Simulation summary

At the SevenNet-0 (machine-learned potential) level, La2TaNbO8 in #5 shows a volume per atom of 14.2 Å³/atom. According to HSE, a neutral N interstitial in NbIn in I4/mmm (24-atom cell, Nb-rich) (remark: doubtful: it includes the strain energy of another functional's geometry) has an energy of formation of -0.86 eV.